First-principles data

compound  space group  method  result
C<sub>3</sub>H<sub>6</sub>MnN<sub>4</sub>O<sub>4</sub>  Pca2<sub>1</sub>  r2SCAN+rVV10  electron mass within layers 7.5 m_e; electron density of states mass 4.2 m_e; effective density of conduction states at 300 K 2.1e+20 per cm³; distance to the next conduction band of its spin 0.00 eV; hole density of states mass 25 m_e; effective density of valence states at 300 K 3e+21 per cm³
Nb<sub>5</sub>Au<sub>2</sub>  I4/mmm  r2SCAN  volume 18 Å³/atom
Ca3Pt2P3  Cmcm  r2SCAN  absorption of a small sphere in water (400 to 700 nm) 13 μm²/μm³; absorption of a small sphere in water (700 to 1350 nm) 7.3 μm²/μm³
Ba2SrIr  Cmcm  r2SCAN+rVV10  volume 39 Å³/atom
Cs<sub>3</sub>Na<sub>2</sub>LaF<sub>9</sub>  P-3m1  r2SCAN  mean Bader basin volume (Cs) 34.1 Å³; mean Bader basin volume (Na) 7.9 Å³; mean Bader basin volume (La) 18.2 Å³; mean Bader basin volume (F) 17.1 Å³
Y12Cu6In  Im-3  r2SCAN  states at the Fermi level 0.43 per eV per atom
SrCaPtAu  F-43m  r2SCAN  reflectance (450 nm) 51 %; reflectance (550 nm) 57 %; reflectance (633 nm) 54 %; reflectance (650 nm) 53 %
TiBr<sub>2</sub>  P6<sub>3</sub>mc  r2SCAN+U+rVV10  mean spins with what they induce (Ti) 2 μB
LaRh2PdB  P4/mmm  r2SCAN  volume 16 Å³/atom
PtSe<sub>2</sub>  R-3m  r2SCAN+rVV10 shifted to the HSE06 gap  refractive index at 589 nm (across c) 4.84; refractive index at 589 nm (along c) 3.26
Tl<sub>3</sub>B<sub>3</sub>S<sub>10</sub>  P-1  r2SCAN  bulk over shear modulus 2.10; longitudinal sound speed 2.83 km/s; transverse sound speed 1.53 km/s; mean sound speed 1.70 km/s; Debye temperature 180 K; minimum lattice thermal conductivity 0.41 W/(m K)
CaRh<sub>2</sub>In<sub>5</sub>  Immm  r2SCAN  permittivity at 633 nm (ε1) -7.8; permittivity at 633 nm (ε2) 19
Sc<sub>2</sub>S<sub>3</sub>  Fddd  r2SCAN  electron mass (along b) 0.43 m_e; electron mass (along a) 0.55 m_e; electron mass (along c) 0.65 m_e
RbInIBr  P4/mmm  r2SCAN+rVV10  formation energy -1.2 eV/atom
BaVO(H2PO4)(PO4)·H2O  P21/c  r2SCAN+U  mean electron effective mass 35.00 m_e
Sr<sub>3</sub>RhIn<sub>3</sub>Sn<sub>2</sub>  P-62m  r2SCAN  permittivity at 633 nm (ε1) -2.1; permittivity at 633 nm (ε2) 20
RbAgTcCl<sub>6</sub>  P-31c  r2SCAN+rVV10  volume 30 Å³/atom
Pd<sub>3</sub>Ag<sub>4</sub>  C2/m  r2SCAN  nearest neighbours (Ag–Ag) 2.68 Å; nearest neighbours (Pd–Ag) 2.70 Å; nearest neighbours (Pd–Pd) 2.71 Å
Ba<sub>2</sub>Ti<sub>5</sub>O<sub>9</sub>  Pmm2  HSE06  theoretical band gap 0.4 eV
Ca4Mg3Ga  P4/mmm  r2SCAN  states at the Fermi level per eV per atom of its element (Ca 3d) 0.63; states at the Fermi level per eV per atom of its element (Ga 4s) 0.039; states at the Fermi level per eV per atom of its element (Ga 4p) 0.55
C<sub>4</sub>H<sub>7</sub>AsO<sub>2</sub>S<sub>2</sub>  Fdd2  r2SCAN+rVV10  electrons per atom (filled shells, As 4p) 2.3; band centre from the valence band top (filled shells, As 4p) -3.48 eV; electrons per atom (filled shells, O 2p) 4.7; band centre from the valence band top (filled shells, O 2p) -4.14 eV; electrons per atom (filled shells, S 3p) 4.2; band centre from the valence band top (filled shells, S 3p) -2.14 eV
BaAl<sub>4</sub>O<sub>7</sub>  Pmn2<sub>1</sub>  r2SCAN  elastic constant (C11) 108 GPa; elastic constant (C12) 22.3 GPa; elastic constant (C13) 12.6 GPa; elastic constant (C22) 106 GPa; elastic constant (C23) 14.9 GPa; elastic constant (C33) 109 GPa
Ba<sub>8</sub>Bi<sub>5</sub>S  I-4  r2SCAN+rVV10  resistivity times mean free path along worst axis 64.2 ×10⁻¹⁶ Ω m²
C32H28Br2CuN4  P-1  r2SCAN+rVV10  quadrupole coupling size (Br) 216 MHz; highest NQR line (Br) 110 MHz